Simulation summary

formula; space group; system; method; remark; result
manganese diboride; P6/mmm; +1.5% (0001) biaxial strain; PBEsol; -; lattice strain Δd/d_0 of the (0001) planes -1.067 %
ordered In0.5Ga0.5N; P3m1; uniaxially strained by -0.5% along [11-20]; PBEsol; without LO-TO splitting; top zone-centre optical mode 647 cm^-1